Relaxed structures from a DFT study of interstitial Cu at the Ga core of the 30° Shockley partial in GaSb (F-43m)

They can include metastable forms and reference structures, such as a clean host or a free molecule. Learned potentials proposed many of the starting structures, and made any amorphous part.

The defect in the dipole's cell (CuGa288Sb288, charge +1), relaxed in r2SCAN:
577
Lattice="23.1983 -21.2788 1.0439 21.9976 21.2788 -0.9209 0 0 17.3492" pbc="T T T"
Sb 13.518 10.178 -0.387
Ga 31.075 11.065 -0.313
Sb 18.605 6.637 -0.197
Sb 26.128 6.625 -0.165
Ga 21.115 7.512 -0.163
Ga 28.622 7.504 -0.224
Sb 21.087 10.167 -0.175
Sb 28.592 10.155 -0.226
Ga 16.044 11.05 -0.247
Ga 23.593 11.047 -0.17
Sb 16.075 13.716 -0.216
Ga 26.094 14.587 -0.163
Ga 18.671 3.984 -0.126
Ga 26.197 3.974 -0.11
Sb 23.594 13.703 -0.131
Ga 18.599 14.595 -0.14
Sb 26.121 17.243 -0.083
Sb 18.66 17.254 -0.051
Ga 21.184 18.156 -0.024
Sb 14.019 -0.483 0.15
Ga 16.462 0.449 0.058
Ga 23.827 0.434 0.05
Ga 29.051 -3.09 0.248
Ga 14.037 -3.146 0.305
Sb 31.689 -7.499 0.434
Sb 34.193 -3.89 0.376
Ga 11.61 -6.829 0.501
Sb 11.628 -4.216 0.509
Sb 9.079 -7.583 0.641
Ga 34.228 -6.624 0.561
Ga 6.609 -3.132 0.774
Ga 36.845 -3.049 0.944
Sb 6.651 -0.455 0.935
Ga 4.216 0.48 1.048
Sb 44.596 -0.456 1.185
Ga 42.123 0.458 1.25
Sb 4.569 3.121 1.307
Sb 37.088 -0.358 1.427
Ga 7.124 3.986 1.377
Cu 34.798 -1.539 1.529
Sb 7.181 6.648 1.48
Ga 37.318 4.047 1.617
Sb 37.356 6.687 1.655
Ga 9.717 7.495 1.693
Sb 12.361 3.043 1.832
Sb 34.833 3.201 1.802
Ga 32.361 7.563 1.795
Sb 32.343 10.201 1.825
Ga 12.258 11.08 1.758
Ga 14.866 3.974 1.949
Sb 14.812 6.634 1.864
Sb 29.887 6.636 1.935
Sb 17.313 10.175 1.936
Sb 10.368 -0.677 2.005
Ga 29.94 3.981 2
Sb 22.373 6.626 2.015
Ga 17.33 7.515 1.957
Ga 24.873 7.506 2.004
Sb 24.842 10.158 1.994
Ga 27.341 11.037 1.95
Ga 19.829 11.052 1.991
Sb 19.843 13.711 2.032
Sb 27.332 13.687 1.986
Ga 22.354 14.596 2.049
Sb 32.454 -0.438 2.118
Sb 19.941 3.092 2.066
Sb 27.458 3.092 2.062
Ga 22.441 3.973 2.076
Sb 22.403 17.253 2.138
Ga 24.911 18.151 2.114
Sb 25.131 -0.454 2.21
Ga 20.095 0.444 2.241
Ga 27.62 0.441 2.163
Ga 22.772 -17.263 2.35
Sb 17.609 -0.45 2.288
Ga 12.736 0.435 2.263
Sb 20.266 -18.158 2.382
Sb 22.836 -14.608 2.43
Ga 25.347 -13.725 2.442
Ga 22.829 -6.641 2.44
Sb 22.767 -3.987 2.37
Ga 17.753 -3.103 2.395
Ga 25.268 -3.105 2.374
Ga 17.851 -13.71 2.494
Sb 17.853 -11.06 2.52
Sb 25.369 -11.067 2.473
Ga 20.352 -10.177 2.473
Ga 27.884 -10.191 2.521
Sb 20.328 -7.524 2.456
Sb 27.872 -7.531 2.493
Ga 15.315 -6.662 2.536
Sb 15.273 -4.009 2.482
Sb 30.323 -3.991 2.468
Ga 32.832 -3.111 2.542
Ga 30.388 -6.652 2.58
Ga 10.337 -3.265 2.615
Sb 32.941 -11.102 2.688
Ga 12.85 -10.221 2.66
Sb 12.835 -7.58 2.693
Ga 34.81 0.724 2.729
Sb 35.491 -7.514 2.767
Ga 7.826 -6.716 2.827
Sb 7.842 -4.073 2.888
Ga 38.025 -6.668 2.992
Ga 8.112 0.45 2.994
Sb 38.08 -4.005 3.098
Ga 40.627 -3.125 3.176
Sb 3.052 -0.46 3.221
Ga 0.581 0.457 3.288
Sb 40.9 -0.469 3.409
Sb 8.433 3.066 3.531
Ga 38.457 0.439 3.611
Sb 38.547 3.118 3.746
Ga 36.115 7.559 3.844
Ga 11 3.88 3.924
Sb 10.995 6.572 3.895
Ga 33.635 4.165 3.97
Sb 33.595 6.772 3.972
Ga 13.516 7.494 4.007
Sb 13.519 10.174 3.957
Ga 31.094 11.053 4.019
Sb 18.598 6.63 4.142
Ga 28.632 7.518 4.109
Sb 28.598 10.168 4.108
Ga 16.042 11.054 4.095
Sb 16.067 13.721 4.134
Sb 16.151 3.089 4.161
Sb 31.214 3.097 4.151
Ga 18.664 3.974 4.214
Ga 26.199 3.973 4.227
Sb 26.139 6.627 4.169
Ga 21.109 7.509 4.176
Sb 21.087 10.166 4.161
Ga 23.594 11.049 4.167
Sb 23.605 13.707 4.204
Ga 18.59 14.595 4.206
Ga 26.109 14.594 4.172
Sb 23.71 3.088 4.254
Sb 18.645 17.254 4.305
Sb 26.158 17.253 4.25
Ga 21.165 18.152 4.323
Sb 28.813 -0.455 4.384
Sb 21.392 -0.45 4.394
Ga 16.293 0.445 4.427
Ga 23.876 0.438 4.37
Ga 31.285 0.425 4.372
Sb 24.002 -18.159 4.512
Ga 26.524 -17.261 4.528
Ga 21.507 -3.102 4.528
Sb 13.792 -0.478 4.544
Ga 19.038 -17.26 4.575
Sb 19.089 -14.605 4.645
Sb 26.597 -14.605 4.615
Ga 21.59 -13.719 4.608
Sb 21.601 -11.064 4.639
Ga 24.107 -10.182 4.638
Sb 24.087 -7.527 4.619
Ga 26.597 -6.652 4.648
Ga 19.076 -6.644 4.626
Sb 19.017 -3.992 4.561
Sb 26.54 -3.996 4.565
Ga 14.01 -3.127 4.645
Ga 29.045 -3.099 4.613
Ga 29.121 -13.728 4.682
Sb 29.155 -11.064 4.705
Ga 16.607 -10.181 4.7
Sb 16.583 -7.533 4.689
Sb 14.121 -11.087 4.793
Ga 31.681 -10.188 4.829
Sb 31.693 -7.509 4.774
Ga 11.548 -6.653 4.847
Sb 34.246 -3.893 4.775
Ga 34.213 -6.581 4.884
Sb 11.523 -3.983 4.862
Sb 9.073 -7.578 4.978
Ga 6.67 -3.145 5.104
Sb 6.917 -0.479 5.211
Ga 34.896 0.7 5.238
Ga 36.817 -3.09 5.258
Ga 4.419 0.452 5.338
Sb 44.518 -0.459 5.558
Ga 42.046 0.453 5.644
Sb 4.597 3.11 5.633
Sb 37.174 -0.472 5.727
Ga 7.139 3.978 5.695
Sb 7.192 6.642 5.805
Ga 37.347 4.076 5.931
Sb 37.365 6.709 5.995
Ga 9.724 7.494 6.024
Sb 34.876 3.212 6.073
Ga 12.255 11.091 6.095
Sb 12.321 3.024 6.189
Sb 14.799 6.617 6.208
Ga 32.355 7.571 6.177
Sb 32.341 10.207 6.182
Ga 14.847 3.95 6.295
Ga 29.934 3.986 6.3
Sb 22.375 6.626 6.349
Sb 29.881 6.64 6.271
Ga 17.32 7.504 6.295
Ga 24.876 7.504 6.336
Sb 17.31 10.165 6.272
Sb 24.841 10.157 6.33
Ga 19.827 11.045 6.328
Ga 27.339 11.032 6.289
Sb 27.326 13.682 6.33
Sb 32.754 -0.39 6.444
Sb 19.946 3.093 6.401
Sb 27.453 3.09 6.401
Ga 22.445 3.973 6.412
Sb 19.848 13.704 6.366
Ga 22.358 14.594 6.382
Ga 24.921 18.156 6.438
Ga 20.122 0.444 6.536
Ga 27.571 0.438 6.544
Sb 22.414 17.251 6.466
Sb 17.643 -0.455 6.558
Sb 25.095 -0.457 6.572
Sb 20.254 -18.161 6.73
Ga 22.763 -17.261 6.694
Sb 22.764 -3.989 6.712
Ga 17.755 -3.107 6.718
Ga 25.263 -3.108 6.713
Sb 22.83 -14.606 6.771
Ga 17.86 -13.699 6.829
Ga 25.341 -13.717 6.782
Sb 25.37 -11.059 6.811
Ga 20.354 -10.173 6.814
Sb 20.326 -7.521 6.8
Sb 27.884 -7.52 6.831
Ga 22.826 -6.642 6.782
Sb 15.276 -4.013 6.801
Sb 30.37 -3.963 6.808
Ga 12.569 0.419 6.763
Sb 17.856 -11.052 6.861
Ga 27.886 -10.181 6.861
Ga 15.321 -6.665 6.86
Ga 30.401 -6.629 6.912
Ga 32.885 -3.032 6.86
Sb 32.943 -11.104 7.024
Ga 12.851 -10.225 6.96
Sb 12.839 -7.585 6.957
Sb 35.473 -7.507 7.092
Ga 10.307 -3.261 7.14
Ga 7.82 -6.727 7.171
Ga 38.003 -6.657 7.34
Sb 7.818 -4.088 7.261
Sb 38.048 -3.992 7.448
Ga 40.592 -3.115 7.524
Sb 3.11 -0.453 7.482
Ga 7.939 0.476 7.5
Ga 0.637 0.458 7.568
Sb 10.291 -0.67 7.752
Sb 40.772 -0.451 7.8
Sb 8.395 3.088 7.888
Ga 38.293 0.494 7.966
Sb 38.517 3.15 8.091
Sb 10.985 6.579 8.237
Ga 36.109 7.572 8.184
Ga 10.978 3.892 8.274
Ga 33.636 4.015 8.297
Sb 33.626 6.67 8.302
Ga 13.509 7.498 8.345
Sb 13.517 10.177 8.291
Ga 28.622 7.505 8.449
Sb 28.592 10.155 8.446
Ga 16.043 11.05 8.429
Ga 31.076 11.064 8.358
Sb 16.169 3.087 8.497
Sb 31.171 3.126 8.48
Ga 18.671 3.984 8.548
Sb 18.605 6.637 8.479
Sb 26.128 6.625 8.508
Ga 21.115 7.512 8.512
Sb 21.087 10.167 8.5
Ga 23.593 11.047 8.504
Sb 16.072 13.715 8.461
Sb 23.594 13.702 8.544
Ga 18.595 14.594 8.534
Ga 26.094 14.587 8.512
Ga 31.386 0.486 8.567
Sb 23.706 3.085 8.593
Ga 26.197 3.974 8.564
Sb 26.121 17.242 8.592
Sb 18.66 17.253 8.625
Sb 21.338 -0.45 8.744
Sb 28.902 -0.448 8.684
Ga 16.462 0.449 8.733
Ga 23.826 0.434 8.721
Ga 21.183 18.154 8.651
Sb 24.015 -18.16 8.841
Sb 14.019 -0.483 8.824
Ga 19.025 -17.261 8.919
Ga 26.536 -17.264 8.853
Sb 26.602 -14.607 8.943
Ga 21.585 -13.72 8.949
Sb 19.001 -3.988 8.9
Sb 26.548 -3.987 8.899
Ga 21.493 -3.101 8.865
Ga 29.056 -3.096 8.936
Sb 19.082 -14.605 8.986
Ga 29.128 -13.738 9.012
Sb 21.604 -11.064 8.977
Sb 29.157 -11.071 9.039
Ga 16.595 -10.182 9.039
Ga 24.11 -10.18 8.977
Sb 16.567 -7.532 9.031
Sb 24.094 -7.524 8.955
Ga 19.061 -6.641 8.966
Ga 26.603 -6.644 8.982
Ga 14.037 -3.146 8.979
Sb 14.096 -11.06 9.133
Sb 31.689 -7.507 9.11
Sb 34.228 -3.884 9.11
Ga 31.679 -10.186 9.164
Ga 11.611 -6.829 9.175
Ga 34.206 -6.571 9.216
Sb 11.628 -4.216 9.183
Sb 9.08 -7.584 9.314
Ga 6.61 -3.133 9.449
Ga 36.773 -3.038 9.607
Sb 6.652 -0.455 9.61
Ga 4.218 0.48 9.723
Sb 44.6 -0.458 9.858
Ga 42.127 0.45 9.924
Sb 4.57 3.121 9.982
Sb 36.934 -0.392 10.085
Ga 7.125 3.986 10.052
Sb 7.181 6.648 10.155
Ga 37.318 4.064 10.298
Sb 37.357 6.7 10.333
Ga 9.717 7.496 10.368
Ga 12.255 11.092 10.431
Sb 12.361 3.043 10.507
Sb 34.833 3.226 10.494
Sb 14.812 6.635 10.539
Ga 32.359 7.568 10.47
Sb 32.342 10.205 10.499
Ga 14.866 3.975 10.624
Sb 29.885 6.639 10.608
Ga 17.329 7.517 10.632
Sb 17.312 10.176 10.612
Ga 27.341 11.037 10.624
Sb 10.369 -0.677 10.679
Sb 19.941 3.092 10.74
Sb 27.458 3.091 10.735
Ga 22.441 3.973 10.749
Ga 29.939 3.987 10.674
Sb 22.373 6.626 10.689
Ga 24.874 7.506 10.678
Sb 24.843 10.158 10.669
Ga 19.828 11.052 10.666
Sb 19.842 13.711 10.706
Sb 27.333 13.687 10.66
Ga 22.353 14.595 10.724
Sb 32.515 -0.434 10.803
Ga 27.612 0.439 10.836
Sb 22.402 17.252 10.813
Ga 24.91 18.151 10.789
Sb 25.124 -0.454 10.881
Ga 12.737 0.435 10.937
Ga 20.095 0.444 10.914
Ga 22.772 -17.264 11.025
Sb 22.764 -3.987 11.042
Ga 25.263 -3.105 11.043
Sb 17.609 -0.449 10.962
Sb 20.268 -18.164 11.058
Sb 22.836 -14.609 11.105
Ga 25.347 -13.725 11.117
Sb 25.369 -11.068 11.148
Ga 20.353 -10.174 11.148
Sb 20.328 -7.522 11.131
Ga 22.829 -6.641 11.114
Sb 30.344 -3.982 11.146
Ga 17.753 -3.102 11.069
Ga 17.851 -13.703 11.17
Sb 17.855 -11.055 11.195
Ga 27.883 -10.189 11.195
Sb 27.873 -7.53 11.167
Ga 15.315 -6.661 11.21
Ga 30.386 -6.642 11.248
Sb 15.273 -4.007 11.157
Ga 32.849 -3.053 11.193
Ga 12.849 -10.218 11.336
Ga 10.338 -3.266 11.29
Ga 34.805 0.713 11.319
Sb 32.941 -11.101 11.361
Sb 12.835 -7.577 11.368
Sb 35.477 -7.505 11.419
Ga 7.827 -6.717 11.501
Sb 7.843 -4.074 11.562
Ga 38.009 -6.658 11.661
Sb 38.067 -3.996 11.746
Ga 8.113 0.45 11.669
Ga 40.616 -3.126 11.845
Sb 3.054 -0.46 11.895
Ga 0.584 0.457 11.961
Sb 40.892 -0.471 12.076
Ga 38.429 0.401 12.172
Sb 8.434 3.066 12.206
Sb 38.542 3.09 12.406
Ga 36.111 7.565 12.519
Ga 11 3.881 12.599
Ga 33.621 4.179 12.65
Sb 10.996 6.573 12.569
Sb 13.518 10.18 12.628
Sb 33.59 6.784 12.65
Ga 13.515 7.499 12.682
Ga 31.094 11.054 12.695
Sb 16.151 3.09 12.836
Sb 31.205 3.1 12.823
Sb 18.599 6.63 12.817
Sb 26.139 6.627 12.843
Ga 28.631 7.522 12.782
Sb 21.087 10.166 12.836
Sb 28.598 10.17 12.782
Ga 23.595 11.049 12.841
Ga 16.04 11.06 12.769
Sb 16.061 13.729 12.802
Ga 26.109 14.593 12.847
Sb 23.71 3.089 12.928
Ga 18.665 3.974 12.89
Ga 26.198 3.974 12.899
Ga 21.11 7.509 12.85
Sb 23.605 13.707 12.879
Ga 18.587 14.595 12.878
Sb 26.158 17.252 12.925
Ga 23.874 0.439 13.043
Ga 31.262 0.422 12.97
Sb 18.639 17.254 12.974
Ga 21.161 18.152 12.996
Sb 28.797 -0.452 13.057
Sb 21.39 -0.45 13.069
Ga 16.294 0.445 13.102
Sb 24.003 -18.16 13.186
Ga 19.026 -17.267 13.244
Ga 26.525 -17.261 13.202
Sb 19.017 -3.991 13.236
Sb 26.53 -3.997 13.235
Ga 21.507 -3.101 13.202
Sb 13.793 -0.478 13.219
Sb 19.086 -14.611 13.318
Sb 26.597 -14.605 13.289
Ga 21.587 -13.722 13.282
Sb 21.6 -11.065 13.314
Ga 24.106 -10.184 13.312
Sb 24.086 -7.528 13.293
Ga 26.595 -6.652 13.32
Ga 19.076 -6.643 13.301
Ga 14.01 -3.127 13.32
Ga 29.029 -3.097 13.266
Ga 29.121 -13.727 13.356
Sb 29.155 -11.063 13.378
Ga 16.607 -10.179 13.375
Sb 16.584 -7.531 13.365
Sb 31.693 -7.506 13.441
Sb 34.235 -3.881 13.429
Sb 14.12 -11.082 13.469
Ga 31.681 -10.184 13.501
Ga 11.548 -6.652 13.523
Ga 34.209 -6.568 13.54
Sb 11.524 -3.983 13.537
Sb 9.074 -7.577 13.653
Ga 6.67 -3.145 13.779
Ga 34.891 0.716 13.829
Ga 36.801 -3.081 13.908
Sb 6.917 -0.479 13.887
Ga 4.418 0.452 14.014
Sb 44.519 -0.458 14.228
Sb 37.165 -0.464 14.341
Ga 42.047 0.453 14.301
Sb 4.597 3.11 14.308
Ga 7.14 3.979 14.37
Sb 7.193 6.644 14.479
Ga 37.345 4.07 14.585
Sb 34.875 3.207 14.736
Sb 37.366 6.704 14.663
Ga 9.724 7.496 14.699
Ga 12.255 11.095 14.769
Sb 12.322 3.024 14.864
Sb 14.799 6.618 14.881
Sb 29.878 6.646 14.946
Ga 32.353 7.575 14.855
Sb 17.31 10.168 14.945
Sb 32.341 10.21 14.86
Ga 14.847 3.95 14.969
Ga 29.928 3.994 14.965
Sb 22.376 6.626 15.024
Ga 17.32 7.505 14.969
Ga 24.876 7.504 15.011
Sb 24.841 10.156 15.005
Ga 19.827 11.046 15.002
Ga 27.34 11.032 14.965
Sb 19.847 13.705 15.038
Sb 27.327 13.682 15.005
Sb 32.741 -0.369 15.065
Sb 19.947 3.092 15.076
Sb 27.45 3.093 15.075
Ga 22.446 3.973 15.087
Ga 22.358 14.594 15.056
Sb 22.413 17.252 15.139
Ga 24.92 18.157 15.112
Sb 17.644 -0.455 15.233
Sb 25.089 -0.457 15.248
Ga 20.123 0.443 15.212
Ga 27.562 0.441 15.213
Sb 20.254 -18.162 15.397
Ga 22.762 -17.261 15.366
Sb 22.83 -14.606 15.444
Sb 22.762 -3.989 15.387
Ga 17.756 -3.107 15.394
Ga 25.261 -3.107 15.386
Ga 12.569 0.419 15.438
Ga 17.859 -13.7 15.499
Ga 25.341 -13.716 15.456
Sb 17.856 -11.053 15.535
Sb 25.37 -11.059 15.485
Ga 20.354 -10.174 15.488
Ga 27.887 -10.181 15.535
Sb 20.326 -7.522 15.474
Sb 27.884 -7.519 15.504
Ga 15.321 -6.665 15.536
Ga 22.826 -6.642 15.456
Sb 15.276 -4.012 15.476
Sb 30.348 -3.962 15.465
Ga 32.842 -3.001 15.478
Ga 12.85 -10.224 15.637
Sb 12.839 -7.584 15.634
Ga 30.401 -6.627 15.576
Sb 32.944 -11.101 15.696
Sb 35.475 -7.498 15.751
Ga 7.82 -6.727 15.846
Ga 10.307 -3.261 15.815
Sb 7.818 -4.088 15.936
Ga 38.005 -6.652 16.015
Sb 38.041 -3.982 16.099
Ga 40.594 -3.114 16.197
Sb 3.107 -0.452 16.157
Ga 0.633 0.459 16.241
Ga 7.939 0.476 16.175
Sb 10.291 -0.669 16.427
Sb 40.787 -0.452 16.466
Ga 38.313 0.498 16.537
Sb 8.395 3.088 16.562
Sb 38.516 3.15 16.75
Ga 10.978 3.892 16.948
Sb 10.985 6.579 16.911
Ga 36.112 7.565 16.854
Ga 33.635 4.009 16.952
Sb 33.628 6.665 16.978
Ga 13.509 7.498 17.019
Sb 31.167 3.135 17.147
Ga 31.382 0.497 17.179
Sb 16.17 3.087 17.171
Sb 23.706 3.085 17.269
Sb 21.338 -0.45 17.421
Sb 28.901 -0.441 17.354
Sb 24.014 -18.159 17.515
Ga 26.536 -17.263 17.527
Ga 21.494 -3.102 17.542
Ga 19.028 -17.262 17.586
Sb 26.603 -14.606 17.617
Ga 21.585 -13.72 17.622
Sb 24.095 -7.524 17.63
Ga 19.061 -6.642 17.641
Sb 19.002 -3.988 17.576
Sb 26.546 -3.987 17.574
Sb 19.082 -14.606 17.657
Ga 29.13 -13.736 17.686
Sb 21.604 -11.064 17.652
Sb 29.159 -11.067 17.713
Ga 16.595 -10.185 17.713
Ga 24.11 -10.18 17.652
Sb 16.567 -7.534 17.706
Ga 26.605 -6.644 17.656
Sb 14.097 -11.065 17.807
Ga 31.684 -10.185 17.837
